orthorhombic AuCa2Pt2 (No. 71)
functional: DFT-r2SCAN
mean Ca Bader volume: 13.5 Å3
mean Pt Bader volume: 26.9 Å3
mean Au Bader volume: 26.4 Å3

hexagonal NiRh2Zn3Zr3 (No. 189)
functional: DFT-r2SCAN
mean Zr Bader volume: 14.0 Å3
mean Ni Bader volume: 15.5 Å3
mean Rh Bader volume: 21.9 Å3
mean Zn Bader volume: 15.2 Å3

orthorhombic Br8MnPb3 (No. 21)
functional: r²SCAN+U+rVV10
mean Pb Bader volume: 25.1 Å3
mean Mn Bader volume: 12.5 Å3
mean Br Bader volume: 40.1 Å3

hexagonal CuEr3GeS7 (No. 173)
functional: DFT-r2SCAN
mean Er Bader volume: 14.9 Å3
mean Cu Bader volume: 12.8 Å3
mean Ge Bader volume: 11.7 Å3
mean S Bader volume: 24.4 Å3

CrMnRuGe (F-43m)
functional: DFT-r2SCAN
mean Cr Bader volume: 11.1 Å3
mean Mn Bader volume: 10.9 Å3
mean Ru Bader volume: 17.2 Å3
mean Ge Bader volume: 14.7 Å3

triclinic C26H30N4S4 (No. 2)
functional: r²SCAN+rVV10
mean C Bader volume: 8.9 Å3
mean H Bader volume: 6.7 Å3
mean N Bader volume: 14.9 Å3
mean S Bader volume: 24.9 Å3

triclinic AuF6Sb (No. 2)
functional: DFT-r2SCAN
mean Au Bader volume: 29.0 Å3
mean Sb Bader volume: 8.3 Å3
mean F Bader volume: 15.3 Å3

TaCoGa5 (P4/mmm)
functional: DFT-r2SCAN
mean Ta Bader volume: 15.9 Å3
mean Co Bader volume: 13.0 Å3
mean Ga Bader volume: 15.4 Å3

orthorhombic MnNbO8Ti2 (No. 65)
functional: r²SCAN+U
mean Mn Bader volume: 7.7 Å3
mean Ti Bader volume: 6.9 Å3
mean Nb Bader volume: 8.9 Å3
mean O Bader volume: 12.5 Å3

rhombohedral SbSeSn (No. 166)
functional: r²SCAN+rVV10
mean Sn Bader volume: 24.2 Å3
mean Sb Bader volume: 29.8 Å3
mean Se Bader volume: 35.3 Å3

rhombohedral MgO6PbTl2 (No. 146)
functional: DFT-r2SCAN
mean Tl Bader volume: 16.2 Å3
mean Pb Bader volume: 13.8 Å3
mean Mg Bader volume: 4.8 Å3
mean O Bader volume: 13.4 Å3

C6H18CoHgN4S5Sb2 (P-1)
functional: r²SCAN+rVV10
mean N Bader volume: 11.6 Å3
mean H Bader volume: 5.4 Å3
mean Hg Bader volume: 24.3 Å3
mean Co Bader volume: 11.6 Å3
mean Sb Bader volume: 25.8 Å3
mean C Bader volume: 7.5 Å3

orthorhombic ILaO2Sr (No. 63)
functional: r²SCAN+rVV10
mean Sr Bader volume: 18.6 Å3
mean La Bader volume: 21.6 Å3
mean O Bader volume: 15.6 Å3
mean I Bader volume: 48.4 Å3

Ca2ZnSi3 (Imm2)
functional: DFT-r2SCAN
mean Ca Bader volume: 13.9 Å3
mean Zn Bader volume: 20.7 Å3
mean Si Bader volume: 24.7 Å3

CaNi2Ga2 (P4/nmm)
functional: DFT-r2SCAN
mean Ca Bader volume: 13.3 Å3
mean Ni Bader volume: 17.0 Å3
mean Ga Bader volume: 17.4 Å3

rhombohedral Cl6KRb3V (No. 167)
functional: r²SCAN+U+rVV10
mean Rb Bader volume: 27.3 Å3
mean K Bader volume: 20.5 Å3
mean V Bader volume: 11.6 Å3
mean Cl Bader volume: 32.9 Å3

CaAu2Al2 (P4/nmm)
functional: DFT-r2SCAN
mean Ca Bader volume: 14.3 Å3
mean Au Bader volume: 33.8 Å3
mean Al Bader volume: 9.3 Å3

Ni2Pt3Cu (P4/mmm)
functional: DFT-r2SCAN
mean Ni Bader volume: 9.8 Å3
mean Pt Bader volume: 16.6 Å3
mean Cu Bader volume: 10.2 Å3

tetragonal Ni10Si2Tb (No. 129)
functional: DFT-r2SCAN
mean Tb Bader volume: 14.5 Å3
mean Ni Bader volume: 11.6 Å3
mean Si Bader volume: 10.9 Å3

monoclinic Li3O4Ru (No. 13)
functional: DFT-r2SCAN
mean Li Bader volume: 2.9 Å3
mean Ru Bader volume: 9.8 Å3
mean O Bader volume: 13.1 Å3

tetragonal Ga3Ir (No. 136)
functional: DFT-r2SCAN
mean Ir Bader volume: 21.3 Å3
mean Ga Bader volume: 16.3 Å3

MgFe2O4 (Fd-3m)
functional: r²SCAN+U
mean Mg Bader volume: 5.3 Å3
mean Fe Bader volume: 7.5 Å3
mean O Bader volume: 13.9 Å3

hexagonal GdGeZn (No. 194)
functional: DFT-r2SCAN
mean Gd Bader volume: 18.5 Å3
mean Zn Bader volume: 17.5 Å3
mean Ge Bader volume: 25.8 Å3

orthorhombic BiSb2Y3 (No. 71)
functional: r²SCAN+rVV10
mean Y Bader volume: 17.0 Å3
mean Bi Bader volume: 43.7 Å3
mean Sb Bader volume: 42.8 Å3